Simulation summary

| Compound | Space group | Case | Method | Remark | Result |
|---|---|---|---|---|---|
| anosovite-type tantalum(V) nitride | - | substitutional Pd on the Ta site, on the 4c site with 6 N neighbours at a mean 2.08 Å | DD-RSH-CAM | - | distance from the Pd atom to its nearest neighbour, N (charge +3) 2.02 Å; displacement of the Pd atom from the lattice site (charge +3) 0.95 Å; distance from the Pd atom to its nearest neighbour, N (charge -2) 1.98 Å; displacement of the Pd atom from the lattice site (charge -2) 0.15 Å; distance from the Pd atom to its nearest neighbour, N (charge -3) 1.95 Å; displacement of the Pd atom from the lattice site (charge -3) 0.24 Å |
| silicon carbodiimide nitride | Aea2 | substitutional Pd on the C site | r2SCAN | this charge state isn't settled | distance from the Pd atom to its nearest neighbour, N (charge -4) 2.06 Å; displacement of the Pd atom from the lattice site (charge -4) 0.72 Å |
| boron nitride | F4̄3m | substitutional Pd on the B site | DD-RSH-CAM | - | distance from the Pd atom to its nearest neighbour, N (charge -1) 1.90 Å; displacement of the Pd atom from the lattice site (charge -1) 0.10 Å; distance from the Pd atom to its nearest neighbour, N (charge -2) 1.92 Å; displacement of the Pd atom from the lattice site (charge -2) 0.03 Å; distance from the Pd atom to its nearest neighbour, N (charge -3) 1.94 Å; displacement of the Pd atom from the lattice site (charge -3) 0.02 Å |